Calculations on an isolated H2 molecule on free-standing monolayer 1H-MoSe2 with one missing Se atom in the upper face (split apart and chemisorbed) with r2SCAN+rVV10 (remark: one such state, which may not be the lowest) yield a height of its centre of mass above the sheet's mid-plane of 0.57 Å, a lateral offset d∥ of the centre of mass relative to the defect centre of 0.80 angstrom, a Bader charge of the molecule's atoms together of -0.73 e, a minimum molecule–sheet distance d(H_mol–Mo_sheet) of 1.86 angstrom, a H-H distance between the molecule's formerly bonded atoms of 2.172 Å and a maximum atomic displacement Δr_max within the membrane of 0.11 angstrom.